Simulation summary

At the PBE0@PBE level, Na2KInF6 (space group Fm-3m) shows a computed electronic band gap of 7.27 eV.

At the HSEsol level, In2O3 (space group R-3) shows a computed electronic band gap of 2.64 eV. Experimentally, In2O3 (bixbyite) has an optical gap of 3.7 eV (onset of strong direct absorption, not the fundamental gap, optical absorption).

According to HSE06@PBE, ordered Sn0.25Ge0.75O2 (space group C2) has a computed direct gap E_g,dir of 4.589 eV.

According to DFT (PBE), CuPt-ordered Ga0.5Al0.5As has an atomic volume of 23.7 A^3/atom.

At the PBE+D3(BJ) level, W3TaS4Se4 (space group P3m1) (+1.6% biaxial strain in the (0001) plane) shows an electronic DOS in a window of about ±0.4 eV centered on the Fermi energy of 0.193 states/eV per atom, an E(ε) − E(0) of 7.278 meV per atom and an average in-plane stress (tensile positive) of 3.890 GPa.

According to DFT (PBEsol), Cd3S2Se (space group I-4m2) has a crystal density of 5.173 g/cm^3, a mean nearest-neighbour (NN) spacing of 2.542 Å, a lattice parameter a of 4.176 Å, a unit-cell parameter c of 17.68 Å and a Cd-site bond length averaged over the 4 nearest neighbours of 2.556 Å.

According to DFT (PBEsol), AlBNAs (space group R3m) (in the AlBNP lattice) (remark: without LO-TO splitting) has a maximum zone-center phonon frequency (no LO-TO splitting) of 915 1/cm.

At the DFT-LDA level, CuInCl4 (space group C2/m) shows an atomic volume of 21.2 A^3/atom.